Simulation summary

Sc<sub>4</sub>Sb<sub>3</sub>Se (No. 65) | r2SCAN | bulk modulus K: 73 GPa
LaCo8Si5 (I4/mcm) | r2SCAN | bulk modulus K: 191 GPa
NiSeO<sub>3</sub> (No. 62) | r2SCAN+U | bulk modulus K: 115 GPa
CsVN2 (Fd-3m) | r2SCAN | bulk modulus K: 116 GPa
HfSn2 (P6222) | r2SCAN+rVV10 | bulk modulus K: 105 GPa
RhH (No. 225), NM calculation | r2SCAN | bulk modulus K: 250 GPa
Mg<sub>2</sub>Zr<sub>2</sub>Ag (No. 139) | r2SCAN | bulk modulus K: 70 GPa
ScPt2Cu (P4/mmm) | r2SCAN | bulk modulus K: 186 GPa
Fe<sub>2</sub>GeO<sub>4</sub> (No. 62) | r2SCAN+U | bulk modulus K: 129 GPa; vs expt.: Fe2GeO4 (Fd-3m): bulk modulus = 196 GPa
TiTa<sub>2</sub>Mo (No. 216) | r2SCAN | bulk modulus K: 191 GPa
Ru<sub>2</sub>Pt (No. 194) | r2SCAN+rVV10 | bulk modulus K: 316 GPa
Gd2Co2AlC (Immm) | r2SCAN | bulk modulus K: 109 GPa
cubic antiperovskite La<sub>3</sub>AlN | r2SCAN+rVV10 | bulk modulus K: 71 GPa
TiRhSi (No. 62) | r2SCAN | bulk modulus K: 202 GPa
Bi7Ta3O18 (C2/m) | r2SCAN | bulk modulus K: 85 GPa
BiAsO4 (I41/a) | r2SCAN+rVV10 | bulk modulus K: 149 GPa
Ni<sub>5</sub>Ir (No. 12) | r2SCAN | bulk modulus K: 236 GPa
InSiSe3 (P-31m) | r2SCAN+rVV10 | bulk modulus K: 33 GPa
K<sub>3</sub>AsSe<sub>3</sub> (No. 198) | r2SCAN+rVV10 | bulk modulus K: 17 GPa
Cs<sub>2</sub>Li<sub>2</sub>HfSe<sub>4</sub> (No. 21) | r2SCAN+rVV10 | bulk modulus K: 19 GPa
CsCuTeS<sub>3</sub> (No. 198) | r2SCAN+rVV10 | bulk modulus K: 16 GPa
InGaSnO5 (P2/m) | r2SCAN+rVV10 | bulk modulus K: 160 GPa
Cs<sub>3</sub>AlTe<sub>3</sub> (No. 14) | r2SCAN+rVV10 | bulk modulus K: 13 GPa
La<sub>2</sub>Mn<sub>2</sub>Si<sub>2</sub>N (No. 12) | r2SCAN | bulk modulus K: 86 GPa